DFT results

TiRhCuGa [F-43m], +2.4% biaxial strain in the (111) plane, other dimensions held by r²SCAN → average nearest-neighbor distance 2.601 Å, minimum first-shell distance around Ga 2.589 Å, longest Ga bond length in the first coordination shell 2.682 Å
AlBeN2PSi [Cc] by HSE → computed band gap 2.2 eV
L10 RhV by r²SCAN+SOC → DOS within ~0.4 eV of E_F 1.052 states/eV per atom
AgCd2Cl2F4Tl [I4mm], 1 GPa by RS-DDH+SOC → computed band gap 3.8 eV
Rb2K2AuICl2 [P2/m] by GGA-PBEsol → formation energy from the elements -1.4 eV per atom
Br3FrMn [P63/mmc] by optB86b-vdW+U (remark: not the ground state) → computed band gap 3.1 eV
ordered Mg0.5Zn0.5Se [P3m1] by mTASK → hole effective mass m_h* harmonically averaged over directions 0.499 mₑ
MoSi5C6 [P3m1] by r²SCAN+SOC → formation energy from the elements -0.2 eV per atom
zinc-blende BeSe, applied [001]–[110] shear of +3.38% by r²SCAN-L → computed lowest direct band-gap energy E_dir 4.484 eV [observed: unstrained BeSe (zincblende, F-43m): smallest direct gap = 5.5 eV (direct gap at zone centre)]
ordered CsYS1.5Te0.5 [P3m1] by GGA-PBEsol (remark: without LO-TO splitting) → highest optical phonon frequency at Γ 280 1/cm
CrO8Sn2Ti [Immm] by optB88-vdW+U → magnetic moment 0.2 Bohr magnetons per atom
NSc3Zn [P63/m] by LDA → DOS within ~0.2 eV of E_F 0.557 states/eV per atom
Bi2S3 [P-421c] by GGA-PBEsol (remark: doubtful) → average high-frequency dielectric constant 12.65, long-wavelength index of refraction (isotropic average) 3.557 [observed: Bi2S3 (orthorhombic, Pnma): electronic permittivity = 10.9]
AsIn6N5 [P31m] by r²SCAN → lowest optical phonon frequency at Γ (imaginary shown as negative) 73.49 1/cm
ordered Sn0.25Si0.75S2 [P-4] by r²SCAN → formation energy from the elements -0.7 eV per atom
Ge5Si [I-4m2], ε_biax = +0.8% in the (001) plane by GFN1-xTB (tight binding) → energy relative to the unstrained structure 1.020 meV atom⁻¹, mean in-plane normal stress in the tension-positive convention 0.854 GPa